Computed values

amorphous InGaZnO4 (cooled at 3 K/ps), In atom (neighbours O at 2.09, 2.10, 2.19, 2.20 and 2.22 Å; nearest metal Zn at 3.25 Å; 3.51 Å from the defect) at an O vacancy (charge +1; the missing O was bonded to 3 Ga; nearest metals Ga at 1.8 Å, Ga at 2.0 Å, Ga at 2.4 Å, Ga at 2.8 Å and Zn at 3.4 Å) / r2SCAN (remark: not checked against measurements; a learned potential made the glass; this method's Ga and In couplings were 30 to 70% too small in two measured radicals; the isotropic part lacks core polarization; this form is never the stable one in HSE06) / isotropic ¹¹⁵In hyperfine coupling: -27.9 MHz / principal ¹¹⁵In hyperfine value (smallest in size): -27.4 MHz / principal ¹¹⁵In hyperfine value (middle in size): -27.8 MHz / principal ¹¹⁵In hyperfine value (largest in size): -28.6 MHz